Calculated properties

P_Si at the a-Co<sub>0.50</sub>Si<sub>0.50</sub>/Si contact (plane 5, site 3, 4 Si neighbours, sample 2) was studied in r2SCAN (VASP, relaxed), where its energy change on segregation from the bulk equals -0.484 eV, its shift in the Schottky barrier for electrons equals -1.13 eV and its extra volume due to the impurity atom equals -0.686 Å³.
Within LDA (SIESTA, unrelaxed, basis: double-ζ polarised, transmission mesh ang: 130), a (11-23) grain boundary in Ru with C in hole 1 and O in hole 2 is found to have a RA of 0.6424 fΩ m².